Computed values

[HSE06 hybrid DFT] 4H-SiC in P63mc, Be on Si's site next to interstitial O, 4H polytype, charge -1, spin 1/2, on the quasi-cubic site of Si, about Cs symmetry, nucleus: C with 1 O at 1.36 Å and 2 Si at 1.81 Å, with the most spin: principal ¹³C hyperfine value (smallest in size) = 6.85 MHz, principal ¹³C hyperfine value (middle in size) = 10.2 MHz, principal ¹³C hyperfine value (largest in size) = 212 MHz, core-polarization part of the isotropic ¹³C hyperfine coupling = -78.0 MHz